Calculated properties

CH3NC(CH3)NCH(ads) → CH3NC(CH3)NC(ads) + H(ads) on the Rh(111) surface was studied in RPBE//rev-vdW-DF2 (remark: no saddle, as the path falls straight to the products), where its energy of the proposed path's top above the adsorbed reactant equals 0.43 eV. Within optB88-vdW//rev-vdW-DF2, SiH4(ads) → SiH3(ads) + H(ads) on the Mo(110) surface (remark: the same calculation in rev-vdW-DF2 missed its lab check; it probably has a faster way to split; no saddle was found on the path) is found to have an energy of the proposed path's top above the adsorbed reactant of 0.00 eV and an energy of the proposed path's top relative to the gas-phase reactant of -2.26 eV. scission of surface-bound Co(CO)3(NO) into surface-bound Co(CO)3 and NO on the Al/Co termination of CoAl(110) was studied in optB88-vdW//rev-vdW-DF2 (remark: the same calculation in rev-vdW-DF2 missed its lab check; the program warned about an electronic state; no saddle was found on the path), where its energy of the proposed path's top above the adsorbed reactant equals 0.14 eV and its energy of the proposed path's top relative to the gas-phase reactant equals -2.73 eV. Within rev-vdW-DF2, Si3H8(a) → SiH3SiH2SiH2(a) + H(a) on CoSi(100)-Co/Si (remark: this method missed its lab check; an adsorbate has partly split; it probably has a faster way to split; no saddle was found on the path) is found to have an energy of the proposed path's top above the adsorbed reactant of 0.22 eV. the surface reaction Al(C2H5)2Cl_ads → Al(C2H5)Cl_ads + C2H5_ads on Al3Ta(110), Al termination was studied in r²SCAN+rVV10//rev-vdW-DF2 (remark: the same calculation in rev-vdW-DF2 missed its lab check; no saddle was found on the path; the top lies below the separated reactants or products), where its energy of the proposed path's top above the adsorbed reactant equals 0.03 eV and its energy of the proposed path's top relative to the gas-phase reactant equals -1.82 eV. Within RPBE//rev-vdW-DF2, the reaction SiN(CH3)2* → N(CH3)2* + Si* on Si-terminated tetragonal WSi2(112) (remark: no saddle, as the path falls straight to the products; the top lies below the separated reactants or products) is found to have an energy of the proposed path's top above the adsorbed reactant of -0.12 eV. the dissociation of SiH2OH* into SiHOH* and H* on Si-terminated hexagonal MoSi2(10-11) was studied in r²SCAN+rVV10//rev-vdW-DF2 (remark: the same calculation in rev-vdW-DF2 missed its lab check; the surface itself rearranges; no saddle was found on the path), where its energy of the proposed path's top above the adsorbed reactant equals 0.25 eV. Within rev-vdW-DF2, the reaction Cu(hfac)(cod)* → Cu(cod)* + hfac* on Cu(111) (cod: 1,5-cyclooctadiene, hfac: hexafluoroacetylacetonate) (remark: this method missed its lab check; no saddle was found on the path) is found to have an energy of the proposed path's top above the adsorbed reactant of 0.10 eV and an energy of the proposed path's top relative to the gas-phase reactant of -0.93 eV.